Simulation summary

Within r²SCAN + SOC, YTiBO5 (C2/c) is found to have a spin-splitting energy ΔE (VB) of 0.00 meV, a k-linear spin-splitting coefficient of the valence band of 0.00 eV Å, a spin-orbit-induced spin splitting in the conduction band of 0.00 meV and a spin-splitting strength α in the conduction band of 0.00 eV Å. Within r²SCAN + SOC, CsAuPo (Pmma) is found to have a spin-splitting energy ΔE (VB) of 0.00 meV, a k-linear spin-splitting coefficient of the valence band of 0.00 eV Å, a spin-orbit-induced spin splitting in the conduction band of 0.00 meV and a spin-splitting strength α in the conduction band of 0.00 eV Å. Within r²SCAN + SOC, C12H16CaK2N12O16 (C2/m) is found to have a spin-splitting energy ΔE (VB) of 0.00 meV, a k-linear spin-splitting coefficient of the valence band of 0.00 eV Å, a spin-orbit-induced spin splitting in the conduction band of 0.00 meV and a spin-splitting strength α in the conduction band of 0.00 eV Å. Within r²SCAN + SOC, Rb2MgCdAs2 (P-4m2) is found to have a spin-splitting energy ΔE (VB) of 0.00 meV and a spin-orbit-induced spin splitting in the conduction band of 0.00 meV. Within r²SCAN + SOC, B2TeO5 (C2/c) is found to have a spin-splitting energy ΔE (VB) of 0.00 meV, a k-linear spin-splitting coefficient of the valence band of 0.00 eV Å, a spin-orbit-induced spin splitting in the conduction band of 0.00 meV and a spin-splitting strength α in the conduction band of 0.00 eV Å. TlAgTeCl6 (P312) was studied in r²SCAN + SOC, where its spin-splitting energy ΔE (VB) equals 4 meV, its spin-orbit-induced spin splitting in the conduction band equals 77 meV and its spin-splitting strength α in the conduction band equals 0.45 eV Å. Within r²SCAN + SOC, AgHgBr3 (Cmc21) is found to have a spin-splitting energy ΔE (VB) of 7 meV, a k-linear spin-splitting coefficient of the valence band of 0.09 eV Å and a spin-orbit-induced spin splitting in the conduction band of 0.00 meV. Within r²SCAN + SOC, SrAs2O6 (P-31m) is found to have a spin-splitting energy ΔE (VB) of 0.00 meV, a k-linear spin-splitting coefficient of the valence band of 0.00 eV Å, a spin-orbit-induced spin splitting in the conduction band of 0.00 meV and a spin-splitting strength α in the conduction band of 0.00 eV Å.